Simulation summary

r²SCAN run on BiInO3 (bismuth indium oxide) [#161] finished: enthalpy of formation = -1.54 eV/atom
r²SCAN run on KTaS2 (potassium tantalum sulfide) [#166] finished: volume per atom = 20.4 Å³/atom